* CaMgSi2O6 with an amorphous structure, reaction Ca-O + HF → Ca-F + H-O of one molecule with one Ca-O bond, at one 2.36 Å bond picked as typical, with the attacked Ca bonded to 6 O, and the leaving O to 1 Si, 1 Mg and 1 Ca at angles of 104° and 129° to the bond, with the molecule beside it, before it reacts: r2SCAN+rVV10 (remark: a learned potential made the glass; other bonds change too) distance from the attacked Ca to the leaving O 2.37 Å, distance from the attacked Ca to the molecule's F 2.54 Å, distance from the molecule's F to the transferred H 1.06 Å, distance from the leaving O to the transferred H 4.02 Å